Simulation summary

Calculations on 1,3-CHD* → cyclo[CH$_{2}$CHCHCHCHCH]* + H* on the Mo(321) surface (chd: 1,3-cyclohexadiene) with optB88-vdW//rev-vdW-DF2 (remark: the same calculation in rev-vdW-DF2 missed its lab check) yield an activation energy from the adsorbed reactant of 0.63 eV and a saddle-point energy with respect to the gaseous reactant of -2.24 eV.
Calculations on the reaction SiN(C(CH3)(NCH3))(CH3)* → Me-amd* + Si* on Ru(10-11) (Me-amd: N,N'-dimethylacetamidinate) with rev-vdW-DF2 (remark: this method missed its lab check) yield an activation energy from the adsorbed reactant of 0.72 eV.